Simulation summary

When Ni at the Σ5 (210)[001] symmetric tilt grain boundary in fcc Cu (substituting for Cu, 3.5 solute atoms per nm²) is calculated with r2SCAN (remark: the solute's site lies off the boundary plane), the minimum Ni-Cu internuclear distance is 2.39 angstrom, the nickel solute charge by Bader partitioning is -0.08 e and the additional expansion perpendicular to the boundary plane vs. the clean boundary is -0.06 angstrom.